Simulation summary

At the DFT (r2SCAN) level, orthorhombic Pt2Co3Fe3 (Pmm2) (SL with (m, n) = (1, 1)) shows a magnetic moment of 1.83 μB per atom. At the DFT (LDA) level, tetragonal NiCoPt4 (P4/mmm) (SL with (m, n) = (1, 1)) shows a magnetic moment of 0.61 μB per atom. According to DFT (r2SCAN), MoWCo8Pt2 (P-4m2) (1 + 1 superlattice) (remark: doubtful) has a magnetic moment of 1.01 μB per atom. At the MVS level, tetragonal MnMgSe2 (P4/mmm) (SL with (m, n) = (1, 1)) (remark: not the ground state) shows a magnetic moment of 1.25 μB per atom. At the DFT (r2SCAN) level, tetragonal rutile vanadium dioxide shows a magnetic moment of 0.33 μB per atom. According to DFT-PBEsol, Ca4NiCo3 (Pmm2) has a magnetic moment of 0.32 μB per atom. At the DFT (r2SCAN) level, orthorhombic Sn2Co2Cu2AuAg (Pmmm) (SL with (m, n) = (2, 2)) shows a magnetic moment of 0.42 μB per atom. At the DFT (LDA) level, tetragonal Ni6PtMn (P4/mmm) (SL with (m, n) = (2, 2)) shows a magnetic moment of 0.73 μB per atom. According to hybrid DFT (HSE06), rhombohedral HgZn3MnZr (R3m) has a magnetic moment of 0.32 μB per atom. According to DFT-PBEsol, monoclinic Co4Rh (C2/m) has a magnetic moment of 1.45 μB per atom. According to MGGAC, tetragonal Al3Rh2Mo (P4/mmm) has a magnetic moment of 0.11 μB per atom. According to OFR2, NbFeNi2 (P4/mmm) has a magnetic moment of 0.21 μB per atom.